Calculated properties

compound & space group & method & result \\
\hline
Sr3Sn2S7 & Pbam & r²SCAN shifted to the HSE06 gap & refractive index at long wavelengths 2.46; electronic permittivity 6.05; refractive index at 589 nm 2.66; birefringence at long wavelengths 0.174; birefringence at 589 nm 0.189; onset of direct absorption at 1 per μm 1.53 eV \\
rhombohedral LaFrS$_2$ & R$\bar{3}$m, rhombohedral & r²SCAN+rVV10 shifted to the HSE06 gap & refractive index at long wavelengths 2.16; electronic permittivity 4.67; refractive index at 589 nm 2.26; birefringence at long wavelengths 0.064; birefringence at 589 nm 0.076; Abbe number 15 \\
cubic TaK$_2$SbO$_6$ & Fm$\bar{3}$m, cubic & r²SCAN shifted to the HSE06 gap & refractive index at long wavelengths 1.97; electronic permittivity 3.88; refractive index at 589 nm 2.01; Abbe number 35; onset of direct absorption at 1 per μm 5.59 eV; theoretical onset above band gap 1.15 eV \\
rhombohedral HgPbBr$_2$ & R$\bar{3}$m, rhombohedral & r²SCAN shifted to the HSE06 gap + spin-orbit coupling & refractive index at long wavelengths 2.34; electronic permittivity 5.50; refractive index at 589 nm 2.64; birefringence at long wavelengths 0.002; birefringence at 589 nm 0.030; onset of direct absorption at 1 per μm 2.28 eV \\
cubic YNaFr$_2$Cl$_6$ & Fm$\bar{3}$m, cubic & r²SCAN+rVV10 shifted to the HSE06 gap & refractive index at long wavelengths 1.70; electronic permittivity 2.89; refractive index at 589 nm 1.72; Abbe number 46; onset of direct absorption at 1 per μm 6.67 eV; theoretical onset above band gap 0.14 eV \\
Sc2VMoO6 & R3 & r²SCAN+U shifted to the HSE06 gap & refractive index at long wavelengths 2.19; electronic permittivity 4.82; refractive index at 589 nm 2.28; birefringence at long wavelengths 0.038; birefringence at 589 nm 0.047; onset of direct absorption at 1 per μm 2.59 eV \\
NaCoInF6 & P-31c & r²SCAN+U shifted to the HSE06 gap & refractive index at long wavelengths 1.46; electronic permittivity 2.14; refractive index at 589 nm 1.47; birefringence at long wavelengths 0.039; birefringence at 589 nm 0.041; Abbe number 68 \\
orthorhombic FeCsO$_4$ & Pnma, orthorhombic & r²SCAN+U shifted to the HSE06 gap & refractive index at long wavelengths 2.14; electronic permittivity 4.57; refractive index at 589 nm 1.28; birefringence at long wavelengths 0.035; birefringence at 589 nm 0.377; onset of direct absorption at 1 per μm 1.77 eV \\